We ran r²SCAN + SOC on positive charge carriers (holes) in rhombohedral magnesium sulfide (R3m) and found that its maximum PF/τ at 600 K is 23 ×10¹⁰ W/(m K² s). When positive charge carriers (holes) in monoclinic Sr3CaHf4O12 (Pm) is calculated with HSE06 + SOC, the maximum PF/τ at 900 K is 42 ×10¹⁰ W/(m K² s). We ran r²SCAN + SOC on holes in W3Se2S4 (P3m1) (remark: The undoped crystal's own electrons and holes change the coefficient by 10 μV/K or more up to 10¹⁹ per cm³ at 900 K, and the second set's often at heavier doping and lower temperature too. Those values hang on the gap, and on giving electrons and holes the same relaxation time. r2SCAN usually makes a gap too narrow. HSE06 gives these bands a gap of 1.06 eV) and found that its peak thermoelectric power factor per relaxation time at 600 K for a thermopower magnitude of 100 μV/K or more is 5.8 ×10¹⁰ W/(m K² s) and its peak thermoelectric power factor per relaxation time at 900 K for a thermopower magnitude of 100 μV/K or more is 14 ×10¹⁰ W/(m K² s). We ran r²SCAN + SOC on holes in Ba3Mg2Sb4 (C2/m) (remark: The undoped crystal's own electrons and holes change the coefficient by 10 μV/K or more up to 10²⁰ per cm³ at 300 K, up to 10²⁰ at 600 K and up to 10²⁰ at 900 K, and the second set's often at heavier doping and lower temperature too. Those values, of which some even have their sign reversed, hang on the overlap, and on giving electrons and holes the same relaxation time. r2SCAN can close a real gap. HSE06 gives these bands no gap) and found that its maximum PF/τ at 900 K is 5.5 ×10¹⁰ W/(m K² s). When positive charge carriers (holes) in orthorhombic bismuth selenide (Pnma) is calculated with HSE06 + SOC, the peak thermoelectric power factor per relaxation time at 300 K for a thermopower magnitude of 100 μV/K or more is 11 ×10¹⁰ W/(m K² s). When positive charge carriers (holes) in orthorhombic RbSrCl3 (Pnma) is calculated with r²SCAN + SOC (remark: The holes are so heavy that they may hop rather than move in bands, which the calculation assumes), the maximum PF/τ at 300 K is 4.8 ×10¹⁰ W/(m K² s) and the maximum PF/τ at 600 K is 6.7 ×10¹⁰ W/(m K² s). When holes in BaWO4 (P21/c) is calculated with r²SCAN + SOC (remark: The holes are so heavy that they may hop rather than move in bands, which the calculation assumes), the maximum PF/τ at 600 K is 4.4 ×10¹⁰ W/(m K² s) and the maximum PF/τ at 900 K is 4.5 ×10¹⁰ W/(m K² s). When holes in W3MoSe4S4 (P3m1) is calculated with r²SCAN + SOC (remark: The undoped crystal's own electrons and holes change the coefficient by 10 μV/K or more up to 10¹⁹ per cm³ at 900 K, and the second set's often at heavier doping and lower temperature too. Those values hang on the gap, and on giving electrons and holes the same relaxation time. r2SCAN usually makes a gap too narrow. HSE06 gives these bands a gap of 0.95 eV), the maximum PF/τ at 300 K is 2.5 ×10¹⁰ W/(m K² s), the maximum PF/τ at 600 K is 9.7 ×10¹⁰ W/(m K² s) and the maximum PF/τ at 900 K is 21 ×10¹⁰ W/(m K² s).